Calculated properties

Formula & Space group & System & Method & Remark & Result \\
\hline
the reaction NiCp(NO)* → Ni(Cp)* + NO* on Ni-terminated δ-Ni2Si(100) (axes b < a < c) precovered with 5.7 CH3 per nm² & - & 1.05 nm² cell & RPBE//rev-vdW-DF2 & the layer rearranges into a higher form than its reference, and a lower one may exist; DFT didn't follow the whole path & energy of the transition state relative to the gas-phase reactant 0.95 eV \\
polar orthorhombic (Pca21) ZrO2 with Er on 6.25% of the cation sites and compensating vacancies on 1.56% of the O sites & - & (001) film at 0% biaxial strain, one quasi-random Zr30Er2O63 cell, uniform polarization reversal through the tetragonal structure & DFT-LDA & the same calculation in r2SCAN+rVV10 missed its lab check; real films switch at far lower fields & intrinsic coercive field from the path's steepest slope (forward) 7.1 MV/cm; intrinsic coercive field from the path's steepest slope (backward) 5.6 MV/cm \\
polar o-HfO$_{2}$ co-doped on the cation sublattice with Y (9.38%) and V (9.38%) & - & stress-free, one quasi-random Hf26Y3V3O64 cell, uniform polarization reversal with the polar and spacer layers swapping roles & HSE06 on r2SCAN+rVV10 geometries & not checked against measurements; may be too low, as this method's own top may lie elsewhere; another path to the same state is lower & switching barrier 21.0 meV per formula unit \\
amorphous In-Zn-O with In:Zn = 1:1 & - & Zn atom (bonded to 4 O; 3.81 Å from the defect) at an O vacancy (charge +2; the missing O was bonded to 4 In; nearest metals In at 2.6 Å, In at 2.7 Å, In at 2.7 Å, In at 2.8 Å and Zn at 3.4 Å) & LAK on r2SCAN geometries & such values missed their lab check; a learned potential made the glass; includes a lasting rearrangement of the glass & quadrupole coupling C_Q of ⁶⁷Zn -23.8 MHz \\
amorphous In-Ga-Zn oxide (In:Ga:Zn = 1:3:6) & - & Zn atom (neighbours O at 1.83, 1.88 and 1.89 Å; nearest metal Zn at 2.99 Å; 2.62 Å from the defect) at an O vacancy (charge +2; the missing O was bonded to 4 Zn; nearest metals Zn at 2.1 Å, Zn at 2.6 Å, Zn at 2.8 Å, Zn at 2.9 Å and Ga at 3.5 Å) & r2SCAN ΔSCF & not checked against measurements; a learned potential made the glass; without the cell's charged background, about 0.2 eV higher per unit of positive charge & core-level Zn 2p binding-energy shift (relative to its element's mean in the defect-free film) 0.74 eV \\
MgO & Fm-3m & Au on Mg's site, charge 0, spin 1/2, about D4h symmetry, nucleus: Mg with 6 O at 2.09 to 2.12 Å, 2.99 Å from the atom with the most spin, mean of 4 alike & DD-PBE0 on HSE06 geometries & - & quadrupole coupling eQVzz/h of ²⁵Mg 1.38 MHz; net spin on the atom (in its Voronoi cell) -0.003 electrons \\
CHNC* dissociation into CH* and CN* on Pt(111) & - & - & harmonic transition-state theory on rev-vdW-DF2 & this method missed its lab check on barriers & log10 of the forward rate constant in s⁻¹ (200 °C) 3.8; log10 of the forward rate constant in s⁻¹ (300 °C) 5.5; log10 of the forward rate constant in s⁻¹ (400 °C) 6.7; log10 of the backward rate constant in s⁻¹ (300 °C, per site at unit coverages) 0.9 \\
AbbA BccB → AbbA CaaC sliding transition in GaSe-type In$_{2}$SeTe bilayers with Se faces at the interface (Te-In-In-Se below, Se-In-In-Te above) & - & sites lettered from the bottom, anions in capitals & rev-vdW-DF2 & the same calculation in r2SCAN+rVV10 missed its lab check; sensitive to the choice of valence shells & width of a shear domain wall (Frenkel-Kontorova model) 3.03 nm \\
Si nitride Si-N scission by HF (SiF$_{3}$-N(SiH$_{3}$)$_{2}$ cluster, aqueous phase) & - & no further explicit waters, etchant at 1 mol/L, associative path & B3LYP-D4/C-PCM & this method missed its lab check; ωB97M-V's Si-N barriers are far below those from measured etch rates & Gibbs energy rise at 25 °C (between the two points that set ωB97M-V's barrier) 96.5 kJ/mol \\
the reaction Mo(C6H6)2* → Mo(C6H6)* + C6H6* on Mo/N-terminated β-Mo2N(001) & - & - & RPBE//rev-vdW-DF2 & the path may rise further; a lower path, on which other bonds change too, may exist; only an estimate, as no saddle converged & energy of the transition state relative to the gas-phase reactant 1.55 eV \\
2L-PtS$_{2}$ (antiparallel, AbC AcB → AbC BaC sliding) & - & under a vertical pressure of 4 GPa, sites lettered from the bottom, anions in capitals & optB86b-vdW & not checked against measurements & peak interlayer shear stress 1275 MPa \\
TiTaN$_{2}$ (titanium tantalum nitride) & I4$_{1}$/amd, tetragonal & fluorine trapped by the titanium vacancy & r2SCAN+rVV10 on rescaled r2SCAN geometries & not checked against measurements; the real crystal is probably full of vacancies, unlike this ideal one & log10 of the vacancies per host atom needed to trap half of the F (100 °C) -23.1; log10 of the vacancies per host atom needed to trap half of the F (400 °C) -13.0; log10 of the vacancies per host atom needed to trap half of the F (800 °C) -8.4 \\
encounter complex in the gas-phase protolytic reaction of Ga(NH$_{2}$)F$_{2}$ with NH$_{3}$ yielding Ga(NH$_{2}$)$_{2}$F and HF & - & singlet & r2SCAN-D4//ωB97X-D3(BJ) & not checked against measurements & enthalpy at 298 K relative to the separated reactants -123.3 kJ/mol \\
Au & Fm-3m & B migration by the interstitial mechanism & RPBE + harmonic transition-state theory on rescaled r2SCAN geometries and vibrations & the same calculation in r2SCAN missed its lab check on diffusivities & log10 of the diffusivity in m²/s (100 °C) -14.6; log10 of the diffusivity in m²/s (400 °C) -10.8; log10 of the diffusivity in m²/s (800 °C) -9.1; activation energy of diffusion (Arrhenius slope at 400 °C) 0.63 eV; log10 of the diffusion prefactor D0 in m²/s (400 °C) -6.1 \\
isolated Fe adatom on H-covered Ru(0001) (1 ML H, fcc sites) & - & - & rev-vdW-DF2 & the same calculation in r2SCAN+rVV10 missed its lab check on metal adatoms & adsorption energy from the free atom (negative if bound) -3.322 eV \\
thermal ALD cycle Mo(CO)6/purge/O2/purge/H2/purge for Mo growth on Mo(111) & - & doses: 10 Pa for 2 s then 100 Pa for 10 s then 100 Pa for 10 s, with 5 s purges & a mean-field microkinetic model on r2SCAN+rVV10//rev-vdW-DF2 (worse than guessing on published processes) & this model missed its lab check; the model has no sink for the precursor's carbon, so any that stays limits growth; saturation is unsure, as dense layers rebuild the surface; self-limited growth, with solid MoO2 favoured & net Mo growth per cycle (100 °C) 3.1 atoms/nm² \\
gaseous MgCp(tBu) & - & name: (tert-butyl)(cyclopentadienyl)magnesium & binary-encounter-Bethe (BEB) theory on Hartree-Fock orbitals with an ωB97M-V threshold & not checked against measurements & total electron-impact ionization cross section at 8 eV 0.0602 Å²; total electron-impact ionization cross section at 10 eV 0.977 Å²; total electron-impact ionization cross section at 12 eV 2.24 Å²; total electron-impact ionization cross section at 15 eV 4.58 Å²; total electron-impact ionization cross section at 20 eV 9.89 Å²; total electron-impact ionization cross section at 30 eV 17.6 Å² \\
ordered Ga$_{0.75}$Al$_{0.25}$P & P-43m, cubic & substitutional beryllium on the gallium site, an ordered alloy & HSE06 hybrid DFT & not checked against measurements & highest stable charge 0.00 e; lowest stable charge -1 e \\
Sn at the Mo(110)/Ti(0001) coincidence interface & - & one solute atom per 1.05 nm², matched at 15:14 surface cells, rotated by 0.4°, Ti strained by 1.4% and -0.6% & DFT (PBEsol) & the same calculation in r2SCAN missed its lab check; an idealized interface, with no sites tried inside the Ti; the partner has distorted; a lower, rearranged form isn't counted & Rice-Wang change in the work of separation per solute atom (negative if embrittling) (solute on the Mo fracture surface) -1.73 eV \\
indium gallium zinc oxide & P2/m, monoclinic & substitutional magnesium on the zinc site next to a missing zinc atom, with its cations ordered, net spin 1 μB at charge +1 and 0 μB at charge 0 & HSE06 hybrid DFT & one charge is never the lowest (negative U); such energies were too low in their lab check & vertical emission energy if radiative (electron capture at charge +1) 0.16 eV; vertical photoionization energy (electron release from charge 0) 3.02 eV; vertical photoionization energy (hole release from charge +1) 2.86 eV \\
wurtzite AlN & P63mc & B on Al's site next to Be on Al's site, charge 0, spin 1/2, about C1 symmetry, nucleus: Al with 4 N at 1.87 to 1.95 Å, 1.95 Å from the atom with the most spin & DD-PBE0 on HSE06 geometries & the isotropic part lacks core polarization & isotropic ²⁷Al hyperfine coupling a -26.1 MHz; axial ²⁷Al hyperfine coupling b (A∥ = a + 2b) 0.83 MHz \\
copper & Fm-3m, cubic & (111) cleavage through a layer of substitutional Ru on Cu sites, 9.04 Ru per nm² or 1 per 2 primitive cells of the plane, neutral cell, cut between atomic planes 2.06 Å apart & r2SCAN meta-GGA & - & rigid separation energy (rigidly separated, far apart) 3.486 J/m² \\
amorphous Ga-Zn-O with Ga:Zn = 1:2 & - & O atom (bonded to 1 Ga and 3 Zn at 1.84 to 2.14 Å), defect-free, quenched sample 4 & HSE06 on r2SCAN geometries & such values missed their lab check; a learned potential made the glass & quadrupole coupling C_Q of ¹⁷O -1.63 MHz \\
amorphous Ga2O3 & - & reaction Ga-O + H2 → Ga-H + H-O of one molecule with one Ga-O bond, at one 1.78 Å bond picked for a low transition state and for a low product, with the attacked Ga bonded to 4 O, and the leaving O to 2 Ga at an angle of 140° to the bond & r2SCAN+rVV10 & this method missed its lab check on reaction energies; a learned potential made the glass; other bonds change too; the search is unsure in glasses with a metal; reducing the cations instead may be far more favourable; the attacked bond doesn't fully break & free energy of reaction (each gas at 1 bar, 25 °C) -0.12 eV; free energy of reaction (each gas at 1 bar, 400 °C) 0.35 eV; free energy of reaction (each gas at 1 bar, 900 °C) 0.99 eV \\
alpha-quartz silicon(IV) oxide & - & substitutional arsenic on the silicon site next to substitutional hafnium on the silicon site, in its lowest form at each charge & HSE06 hybrid DFT & not checked against measurements & lowest principal value of the elastic dipole (positive if it expands the crystal) (charge +1, Fermi level at the valence band top) -2.5 eV; middle principal value of the elastic dipole (positive if it expands the crystal) (charge +1, Fermi level at the valence band top) 3.6 eV; highest principal value of the elastic dipole (positive if it expands the crystal) (charge +1, Fermi level at the valence band top) 9.0 eV \\
the aqueous cleavage of the Si-Si bond of SiF2-Si on an edge of a ten-atom cage cut from silicon and capped with H, as on a (100) face (a cluster model of silicon) by acid hydrolysis with H3O⁺ & - & 3 further explicit waters, etchant at 1 mol/L, associative path & LC-ωPBE-D3(BJ)/SMD//B3LYP-D4 & this method missed its lab check; rough, as its top isn't a saddle; probably too high, as the hydronium must stay beside the bond & Gibbs energy barrier at 25 °C (largest rise from the reactants or any minimum reached first) 154.8 kJ/mol; log10 of the Eyring rate per bond in s⁻¹ (25 °C, 1 mol/L of etchant) -14.3 \\
amorphous In-Ga-Zn oxide (In:Ga:Zn = 1:4:1) & - & Ga atom (bonded to 5 O; 3.78 Å from the defect) at an O vacancy (charge 0; the missing O was bonded to 3 Ga and 1 Zn; nearest metals Ga at 1.4 Å, Ga at 1.8 Å, Ga at 2.4 Å, Zn at 2.5 Å and Ga at 3.7 Å) & LAK on r2SCAN geometries & such values missed their lab check; a learned potential made the glass & quadrupole coupling C_Q of ⁷¹Ga 11.1 MHz \\
(100)-oriented Si$_{0.5}$Ge$_{0.5}$ with every surface dimer passivated as Si–OH and Ge–H, on alternate sides of the dimer row & - & etch step (*Ge)(*GeH)(*Si)Si(OH) + HF(g) + H2O(g) → (*Ge)(*Si)SiF(OH) + *GeH2 + H2O(g) (HF breaking the Si-Ge dimer bond, with H2O as the proton's relay), at the Si that starts bonded to O at 1.66, Si at 2.36, Ge at 2.40 and Ge at 2.46 Å, whose 2.46 Å bond breaks, 1.22 nm² cell & RPBE//r2SCAN+rVV10 & not checked against measurements; one random arrangement of the alloy & co-adsorption energy of both molecules before reaction (negative if bound) -0.74 eV; reaction energy (from the separated reactants to the separated products) -0.92 eV \\
amorphous Ga-Zn-O with Ga:Zn = 2:1 & - & mean spectrum of 8 random O atoms, defect-free, quenched sample 1, 1 eV broadening, energy scale calibrated to ZnO's measured peak & r2SCAN with a full core hole & not checked against measurements; a learned potential made the glass & peak cross-section of the O K-edge absorption (the only peak) 1.11 Mb \\
amorphous Ga-Zn-O with Ga:Zn = 5:1 & - & O atom (bonded to 2 Ga and 1 Zn; 3.16 Å from the defect) at an O vacancy holding one H (charge -1; as H on metal; the missing O was bonded to 3 Ga; nearest metals Ga at 1.6 Å, Ga at 1.7 Å, Ga at 2.1 Å, Ga at 3.2 Å and Ga at 3.6 Å) & r2SCAN meta-GGA & not checked against measurements; a learned potential made the glass; metals trap two of the electrons; without the cell's charged background, about 0.2 eV higher per unit of positive charge; with the core hole its sign may differ & initial-state O 1s binding-energy shift (relative to its element's mean in the defect-free film) -0.20 eV; initial-state O 1s binding-energy shift (relative to the same atom without the defect) -0.10 eV \\
polar orthorhombic (Pca21) HfO2 with Gd on 6.25% of the cation sites and compensating vacancies on 1.56% of the O sites & - & (001) film at -2% biaxial strain, one quasi-random Hf30Gd2O63 cell, uniform polarization reversal with the polar and spacer layers swapping roles & r2SCAN meta-GGA & the same calculation in r2SCAN+rVV10 missed its lab check; real films switch at far lower fields & intrinsic coercive field from the path's steepest slope (forward) 15.2 MV/cm; intrinsic coercive field from the path's steepest slope (backward) 9.8 MV/cm \\
a free-standing (001) film of 6 cation layers cut from antipolar orthorhombic (Pbca) ZrO2 & - & indexed on a 10.1 × 5.3 × 5.1 Å cell, bare, doped with 1 Al for Zr and 1 interstitial H per 53 Å² cell, dopants in the outermost cation layer & r2SCAN on r2SCAN+rVV10 geometries & not checked against measurements & solution energy (taking up corundum and H2O and giving off monoclinic ZrO2) -0.779 eV per Al; change on doping in the vacuum-level step (face near the dopants minus far face) 0.01 eV \\